Sc₂Ge₂Se₅ [P3̄m1]; DFT-LDA; reciprocal of the direction-averaged inverse hole effective mass 0.652 m_e; G_VRH 25.56 GPa; VRH-averaged elastic modulus E 64.57 GPa; C11 109.7 GPa; C12 28.75 GPa
Na₃AsSe₄ [P4̄2₁c]; DFT (PBE) (remark: doubtful: it includes the strain energy of another functional's geometry); ΔHf -0.7 eV/atom